Calculated properties

When cyclo[C(CH$_{2}$CH$_{3}$)CH$_{2}$CH$_{2}$CH$_{2}$CH$_{2}$CH$_{2}$]* + * → cyclo[C(CH$_{2}$CH$_{3}$)CH$_{2}$CH$_{2}$CH$_{2}$CH$_{2}$CH]* + H* over Ru(10$\bar{1}$1) is calculated with RPBE//rev-vdW-DF2 (remark: not checked against measurements), the energy change of the surface reaction, each species adsorbed on its own is -0.45 eV. When the reaction C2H4* → CH2CH* + H* on Ir(111) is calculated with optB88-vdW//rev-vdW-DF2 (remark: not checked against measurements), the energy change of the surface reaction, each species adsorbed on its own is -0.08 eV.